{"compound": "single Cr adatom on a free-standing pristine 1H-WSe₂ monolayer", "system": "where it lands", "method": "r2SCAN+rVV10", "Bader charge of Cr [e]": 0.47, "Hirshfeld moment of Cr [μB]": 5.00, "net spin moment [μB]": 6, "shortest Cr-Se distance [Å]": 2.64}
{"compound": "Cr adatom on free-standing O-doped 1H-MoS₂ monolayer (one upper-face S replaced by O)", "system": "where it lands from above", "method": "r2SCAN+rVV10", "Bader charge of Cr [e]": 0.81, "Hirshfeld moment of Cr [μB]": 4.59, "net spin moment [μB]": 6, "shortest Cr-O distance [Å]": 2.07, "shortest Cr-S distance [Å]": 2.48, "shortest Cr-Mo distance [Å]": 2.92}
{"compound": "one Cr atom on suspended single-layer 1T-ZrS₂ with a closest-spaced pair of V_S, one per face", "system": "where it lands", "method": "r2SCAN+rVV10", "Bader charge of Cr [e]": 0.22, "shortest Cr-S distance [Å]": 2.37, "shortest Cr-Zr distance [Å]": 2.88}
{"compound": "Cr adatom on free-standing 1L 1H-WS₂ with one V_W point defect", "system": "where it lands", "method": "r2SCAN+rVV10", "Bader charge of Cr [e]": 1.19, "Hirshfeld moment of Cr [μB]": 0.47, "net spin moment [μB]": 0, "shortest Cr-S distance [Å]": 2.33, "shortest Cr-W distance [Å]": 3.16}
{"compound": "copper", "space_group": "Fm3̄m", "system": "Cr_Cu at the (111) intrinsic stacking fault", "method": "r²SCAN", "Bader charge of Cr (on the site nearest the fault plane) [e]": 0.75, "distance from Cr to its nearest atom (on the site nearest the fault plane) [Å]": 2.562, "Bader charge of Cr (far from the fault) [e]": 0.75, "distance from Cr to its nearest atom (far from the fault) [Å]": 2.56, "relaxation volume (far from the fault) [Å³]": 3.9}
{"compound": "scandium trialuminide", "space_group": "Pm3̄m", "system": "chromium on the aluminum sublattice at an SISF on (111), with a shift of 1/3[-1-12]", "method": "r²SCAN", "Bader charge of Cr (on the site nearest the fault plane) [e]": -0.22, "distance from Cr to its nearest atom (on the site nearest the fault plane) [Å]": 2.771, "Bader charge of Cr (far from the fault) [e]": -0.16, "distance from Cr to its nearest atom (far from the fault) [Å]": 2.842, "relaxation volume (far from the fault) [Å³]": 2.1}
{"compound": "Cr adatom on freestanding pristine h-BN monolayer, biaxially stretched by 6%", "system": "where it lands", "method": "r2SCAN+rVV10", "Bader charge of Cr [e]": 0.15, "Hirshfeld moment of Cr [μB]": 5.55, "net spin moment [μB]": 6, "shortest Cr-N distance [Å]": 2.44}